Simulation summary

- hexagonal La2O3 in P-3m1, Fe on La's site, charge +2, spin 7/2, about Cs symmetry, nucleus: Fe with 4 O at 1.91 Å, part of the defect and with the most spin: PBEsol on HSE06 geometries (remark: transition-metal guests' couplings missed their lab check; not a gapped ground state in this method; the orbital term is left out, and may be large) isotropic ⁵⁷Fe hyperfine coupling constant A_iso -9.32 MHz, anisotropic ⁵⁷Fe hyperfine coupling constant b (A∥ = a + 2b) -0.06 MHz